Within r²SCAN+rVV10, melt-quenched amorphous hafnium magnesium oxide (Hf0.78Mg0.22O1.78) (remark: a learned potential made the glass) is found to have a harmonic specific heat at 500 K of 0.358 J/(g K) and a harmonic specific heat at 600 K of 0.370 J/(g K).
Within r²SCAN+rVV10, amorphous Hf52Al35Ti13 oxide (remark: a learned potential made the glass) is found to have a harmonic specific heat at 500 K of 0.445 J/(g K) and a harmonic specific heat at 600 K of 0.463 J/(g K).